Simulation summary

Compound; Space group; Case; Method; Remark; Result
unmodified molybdenum (110); -; ordered monolayer of the thiol C11H22S (R-SH → RS* + ½ H2, R = undec-10-enyl), 3.58 molecules/nm², 1 per cell; r2SCAN+rVV10 on rev-vdW-DF2 geometries; not checked against measurements; "reaction energy per molecule (from the uncoated surface and the gas, negative if favourable) -3.52 eV; work function of the uncoated surface 4.76 eV"
ordered AlSb0.5As0.5; P-4m2; Mg_i, atomically ordered alloy; r2SCAN+rVV10 with HSE06 band edges; "a lower state may be missing; a further charge may be stable"; "highest stable charge 2 e; lowest stable charge 0.00 e"
gas-phase reaction Ni(Me-amd)2 → Ni(Me-amd) + Me-amd; -; Me-amd: N,N'-dimethylacetamidinato; CCSD(T)//PBE0-D3(BJ); "not checked against measurements; the program warned about an electronic state"; bond dissociation enthalpy at 298 K 407.0 kJ/mol
amorphous Al2O3 with 7.2 F per nm²; -; reaction Al* + 3 F* + TMEDA(g) → Al vacancy + AlF3(TMEDA)(g) (TMEDA = tetramethylethylenediamine) at a top Al atom (originally bonded to 2 O and 2 F), 1.11 nm² cell; HSE06-D3(BJ)//r2SCAN+rVV10; "not checked against measurements; one patch of a glass that a learned potential made; the surface is metastable, as it has a lower form"; overall reaction energy per atom removed 1.10 eV
bare monoclinic HfO2(-111); -; one impact of a neutral 35 eV Ar atom, incident along the normal, on a line that passes 0.80 Å from O 1.2 Å below the top and 1.59 Å from Hf 1.2 Å below the top, slab at 0 K; r2SCAN molecular dynamics; "not checked against measurements; one trajectory, not a mean"; "kinetic energy of the reflected Ar 2.55 eV; share of its energy that the reflected Ar keeps 7.3 %; exit angle of the reflected Ar (from the normal) 13 degrees; scattering angle of the reflected Ar (from its incident direction) 167 degrees"
Co/Si-terminated CoSi(100): SiIOC(CH3)(CHC(CH3)(O))* -> SiOC(CH3)(CHC(CH3)(O))* + I*; -; -; optB88-vdW//rev-vdW-DF2; "the same calculation in rev-vdW-DF2 missed its lab check; close to its periodic image, so may depend on the cell's size"; activation barrier from the adsorbed reactant 0.69 eV
diamond cubic Si; Fd-3m; Au on Si's site next to interstitial H, charge 0, Cs symmetry, atom: the defect's H, with 1 Si and 1 Au as neighbours; DFT (r2SCAN); the ground state's spin is unsure; bond angle Si-H-Au 96 degrees
InAl7N8; Cm; As on N's site, an ordered alloy, on the 2a site with 4 Al neighbours at a mean 1.94 Å; DD-RSH-CAM; a further charge may be stable; "highest stable charge 6 e; lowest stable charge 0.00 e"